Computed values

r²SCAN+rVV10 run on orthorhombic La₂AgAs in Cmcm, #63 finished: average volume of lanthanum atoms by Bader partitioning = 25.9 Å3, average volume of silver atoms by Bader partitioning = 34.5 Å3, average volume of arsenic atoms by Bader partitioning = 33.2 Å3
r²SCAN run on orthorhombic Ti₃Rh₄In in Pmma, #51 finished: average volume of titanium atoms by Bader partitioning = 9.6 Å3, average volume of rhodium atoms by Bader partitioning = 19.3 Å3, average volume of indium atoms by Bader partitioning = 15.4 Å3
r²SCAN run on cubic La₄NiZn in F4̄3m, #216 finished: average volume of lanthanum atoms by Bader partitioning = 29.2 Å3, average volume of nickel atoms by Bader partitioning = 24.5 Å3, average volume of zinc atoms by Bader partitioning = 27.5 Å3
r²SCAN run on cubic Ag₁₂Sb₄S₁₃ in I4̄3m, #217 finished: average volume of silver atoms by Bader partitioning = 22.0 Å3, average volume of antimony atoms by Bader partitioning = 26.6 Å3, average volume of sulfur atoms by Bader partitioning = 25.1 Å3
r²SCAN+U run on orthorhombic VP₂O₇ in Fdd2, #43 finished: average volume of vanadium atoms by Bader partitioning = 7.7 Å3, average volume of phosphorus atoms by Bader partitioning = 2.8 Å3, average volume of oxygen atoms by Bader partitioning = 16.4 Å3
r²SCAN run on rhombohedral ordered CuTe₀.₅S₀.₅ in R3m, #160 finished: average volume of copper atoms by Bader partitioning = 14.3 Å3, average volume of tellurium atoms by Bader partitioning = 30.8 Å3, average volume of sulfur atoms by Bader partitioning = 23.3 Å3
r²SCAN run on tetragonal distrontium rhodate in I4₁/acd, #142 finished: average volume of strontium atoms by Bader partitioning = 16.3 Å3, average volume of rhodium atoms by Bader partitioning = 10.5 Å3, average volume of oxygen atoms by Bader partitioning = 13.2 Å3
r²SCAN+rVV10 run on rhombohedral Ti₂AsTe₂ in R3̄m, #166 finished: average volume of titanium atoms by Bader partitioning = 10.6 Å3, average volume of arsenic atoms by Bader partitioning = 24.7 Å3, average volume of tellurium atoms by Bader partitioning = 34.7 Å3
r²SCAN run on orthorhombic FePd₅Pt₆ in Cmmm, #65 finished: average volume of iron atoms by Bader partitioning = 9.6 Å3, average volume of palladium atoms by Bader partitioning = 14.1 Å3, average volume of platinum atoms by Bader partitioning = 16.5 Å3
r²SCAN+rVV10 run on C16H13IN2S in P-1 finished: average volume of carbon atoms by Bader partitioning = 10.5 Å3, average volume of hydrogen atoms by Bader partitioning = 6.6 Å3, average volume of nitrogen atoms by Bader partitioning = 11.6 Å3, average volume of sulfur atoms by Bader partitioning = 26.3 Å3, average volume of iodine atoms by Bader partitioning = 57.6 Å3
r²SCAN+rVV10 run on monoclinic Ba₄AgAu in C2/c, #15 finished: average volume of barium atoms by Bader partitioning = 48.5 Å3, average volume of silver atoms by Bader partitioning = 49.7 Å3, average volume of gold atoms by Bader partitioning = 49.2 Å3
r²SCAN run on tetragonal La₂MnIr₃As₄ in P4̄m2, #115 finished: average volume of lanthanum atoms by Bader partitioning = 20.8 Å3, average volume of manganese atoms by Bader partitioning = 13.1 Å3, average volume of iridium atoms by Bader partitioning = 21.4 Å3, average volume of arsenic atoms by Bader partitioning = 17.9 Å3
r²SCAN run on Sc2RuRh in Fm-3m finished: average volume of scandium atoms by Bader partitioning = 10.0 Å3, average volume of ruthenium atoms by Bader partitioning = 22.8 Å3, average volume of rhodium atoms by Bader partitioning = 22.6 Å3
r²SCAN+U run on monoclinic copper(II) metaphosphate in C2/c, #15 finished: average volume of copper atoms by Bader partitioning = 12.6 Å3, average volume of phosphorus atoms by Bader partitioning = 2.9 Å3, average volume of oxygen atoms by Bader partitioning = 16.8 Å3
r²SCAN run on orthorhombic BaRh₃BAs in Cmcm, #63 finished: average volume of barium atoms by Bader partitioning = 23.3 Å3, average volume of rhodium atoms by Bader partitioning = 19.2 Å3, average volume of boron atoms by Bader partitioning = 7.7 Å3, average volume of arsenic atoms by Bader partitioning = 18.4 Å3
r²SCAN run on orthorhombic SrMgPt in Pnma, #62 finished: average volume of strontium atoms by Bader partitioning = 19.6 Å3, average volume of magnesium atoms by Bader partitioning = 8.5 Å3, average volume of platinum atoms by Bader partitioning = 43.9 Å3